DFT results

Q: What does DFT (r2SCAN) give for AlInLa in P-6m2?
A: The formation enthalpy is -0.6 eV/atom.